Calculated properties

With DFT (PBEsol), we obtain for Cu₃NbSe₃Te (R3m) a ΘD (elastic) of 242.1 K. Calculations on Pb₄ZnSe₂Te₃ (R3m) (fixed Pb₄CdSe₂Te₃ cell) with HISS yield a theoretical band gap Eg of 1.2 eV.